Calculated properties

* anatase TiO₂:Ga,P (1 Ga and 1 P at Ti sites, 16-formula-unit cell), most stable of the configurations tested, unstressed, P1 space group, axes in the ideal anatase setting with a ≤ b: r2SCAN+rVV10 (remark: not checked against measurements) a 3.724 angstrom, lattice parameter b 3.805 angstrom, c-axis length 9.626 angstrom, V/Z 34.10 Å³, largest deviation of α, β or γ from 90° 0.2 degrees